HSEsol predicts that CdCuAgSiTe4 in I-4, #82 has a calculated band gap of 1.07 eV.
r2SCAN predicts that CdLiLaAs2 in P3m1, #156 (biaxially strained by -1.5% in the (0001) plane) has a calculated band gap of 1.03 eV.